Calculated properties

With scalar-relativistic PBE0, we obtain for an isolated neutral Ag–W atom pair (lowest state found, referenced to the free atoms) (remark: not checked against measurements; lacks spin-orbit coupling, which matters here) a potential energy of interaction with the atoms 1.1 Å apart of 156.0 eV, a potential energy of interaction with the atoms 1.2 Å apart of 99.19 eV, a potential energy of interaction with the atoms 1.3 Å apart of 63.71 eV, a potential energy of interaction with the atoms 1.4 Å apart of 41.32 eV, a potential energy of interaction with the atoms 1.5 Å apart of 26.67 eV and a potential energy of interaction with the atoms 1.6 Å apart of 17.08 eV.

Calculations on an In atom (bonded to 5 O; 3.47 Å from the defect) at an O vacancy holding one H (charge -1; as H on metal; the missing O was bonded to 3 In; nearest metals In at 2.0 Å, In at 2.6 Å, In at 2.9 Å, Zn at 3.1 Å and In at 3.6 Å) in amorphous InGaZnO4 of low density (4.75 g/cm³) with HSE06 on r2SCAN geometries (remark: such values missed their lab check, which had only other elements; a learned potential made the glass; metals trap two of the electrons, and in HSE06 such forms are almost never as stable as charge +1) yield an indium-115 quadrupolar coupling C_Q of 259 MHz.

Calculations on an N atom (bonded to N, and to Si of the surface) of intact adsorbed N2O on unpassivated silicon (100) in the p(2×2) tilted-dimer structure (adsorbate coverage of 0.85 per nm²) with HSE06 ΔSCF on r2SCAN+rVV10 geometries (remark: at best metastable, as a reacted form is lower; less sure, as electrons probably drifted into a level that the hole pulls down) yield a binding energy Eb of the nitrogen 1s level with respect to the vacuum level of the surface without adsorbates (calibrated to one measured line) of 402.43 eV.

With BEEF-vdW on rescaled rev-vdW-DF2 geometries, we obtain for Cu(111) with one Cu atom 4.1 Å below the surface replaced by Ge (remark: the same calculation in rev-vdW-DF2 missed its lab check on pure metals) a formation energy of substitutional Ge on the Cu site (referenced to the elemental solids) of 0.05 eV.

Calculations on SiCl2OCH(CH2N(CH3)2)(CH3)* → SiCl2* + dmap* on the Ni/Si-terminated NiSi(111) surface (dmap: 1-dimethylamino-2-propoxide) with rev-vdW-DF2 (remark: not checked against measurements) yield a reaction energy with each species adsorbed separately of -0.27 eV.

With HISS, we obtain for the H interstitial near the amorphous HfO2/monolayer WSe2 interface (0.3 Å into the monolayer WSe2 from interface 1, bonded to 1 O at charge +1, bonded to 1 Hf at charge -1) (remark: one site in one model; its depth differs with its charge; the same calculation in HSE06 missed its lab check) a +1/-1 transition energy above the valence-band top of single-layer WSe2 of 1.41 eV.

With rev-vdW-DF2, we obtain for CNH on the Si-terminated IrSi(011) surface (axes b < a < c) a total net Bader charge summed over the adsorbate atoms of -0.74 e, an adsorption-induced work function change at a coverage of one adsorbate per 1.57 nm² of -0.21 eV and a largest harmonic frequency of the adsorbed species of 3349 cm⁻¹.

With LC-ωPBE-D3(BJ)/SMD//B3LYP-D4, we obtain for the Si–Si cleavage step in silicon wet etching by aqueous OH⁻ with N(CH3)4⁺ (cluster model Si(SiH3)2(OH)-SiH3) (3 additional explicit water molecules, 1 M preassociated etchant, associative pathway) (remark: this method missed its lab check) an activation free energy at 25 °C (largest rise from the reactants or any earlier minimum) of 53.3 kJ mol⁻¹ and a log10 of the per-bond transition state theory rate in s⁻¹ at 25 °C with 1 M preformed etchant complex of 3.5.

Calculations on PdMg2Sr (Cmcm) (r²SCAN geometry, a < c < b setting) with LAK + Boltzmann transport with a constant mean free path (remark: not checked against measurements) yield a three-axis-averaged transverse orbital Δρ/ρ(0) at Bℓ = 100 T nm (ℓ the mean free path) of 3.3 %, a three-axis-averaged transverse orbital Δρ/ρ(0) at Bℓ = 1000 T nm (ℓ the mean free path) of 67 %, a longitudinal orbital magnetoresistance Δρ/ρ at Bℓ = 100 T nm, averaged over three axes of 1.3 % and a longitudinal orbital magnetoresistance Δρ/ρ at Bℓ = 1000 T nm, averaged over three axes of 18 %.

With r2SCAN+rVV10//rev-vdW-DF2, we obtain for Si2 on Al-terminated RuAl(100) (remark: the same calculation in rev-vdW-DF2 missed its lab check) an E_f (vs. SiH4(g), H2(g)) of 0.15 eV.

Calculations on polar orthorhombic (Pca21) HfO2 with Gd on 3.12% of the cation sites, Sc on 3.12% of the cation sites and compensating vacancies on 1.56% of the O sites (stress-free, one quasi-random Hf30GdScO63 cell) with r2SCAN (remark: not checked against measurements) yield an average high-frequency dielectric constant ε∞ of 4.66.

With r2SCAN, we obtain for tetragonal (P42/nmc) ZrO2 with Ba on 3.12% of the cation sites and compensating vacancies on 1.56% of the O sites (clamped to the polar phase's (111) plane at 0% biaxial strain, in its own lowest orientation, one quasi-random Zr31BaO63 cell) (remark: not checked against measurements) an average high-frequency dielectric constant ε∞ of 5.02.

Calculations on the first intermediate in the aqueous cleavage of the Si-O bond of Si(OH)3-OSi(OH)F2 (a cluster model of SiO2) by water (helped by H3PO4) (3 further explicit waters, etchant at 1 mol/L, associative path; at this point: adduct) with ωB97M-V/SMD//B3LYP-D4 yield a WBI of the Si–O bond to the leaving group of 0.58, an intrinsic atomic orbital (IAO) charge on the Si center of 1.90 e and an IAO charge q(O) of the leaving atom of -1.03 e.

With PBEsol + non-self-consistent spin-orbit coupling on rescaled r2SCAN geometries, we obtain for a freestanding 0.84-nm-diameter nanowire oriented along the [100] direction of iridium (Fm-3m) (temperature 300 K, axial current flow, 15 atoms in the 1D unit cell) (remark: not checked against measurements; the relaxation wasn't fully converged; functionals differ widely on its moments) a ballistic conductance Gb of 5.25 G₀, a Sharvin conductance per unit cross section GSh/A of 0.738 ×10¹⁵ S/m², a ballistic conductance per area normalized to the bulk value of 0.379 and a conductivity relative to bulk at the same constant relaxation time of 0.0813.

Calculations on Fe at an interstitial site (Fe_i) in β-trisilicon tetranitride (spin-polarized, total moment 3 μB at charge state -1 and 2 μB at charge state -2, not the lowest-energy structure but a metastable one at charge state -1) with HISS (remark: a lower electronic state was found; such values missed their lab check) yield a Franck–Condon shift dFC in charge state -1, from the geometry of charge state -2 of 1.51 eV and a Franck–Condon shift dFC in charge state -2, from the geometry of charge state -1 of 1.15 eV.

Calculations on Sc-doped Pbcn Hf0.5Zr0.5O2 (6.25 cat.% Sc) with compensating O vacancies on 1.56% of O sites (Hf15Zr15Sc2O63 SQS supercell, one configuration, matched to the polar phase's (001) plane at -2% biaxial strain, own lowest-energy orientation) with r2SCAN+rVV10 (remark: not checked against measurements) yield a shortest cell edge in the pseudocubic setting of 4.939 Å, an intermediate pseudocubic lattice constant of 5.136 Å and a longest pseudocubic lattice parameter of 5.684 Å.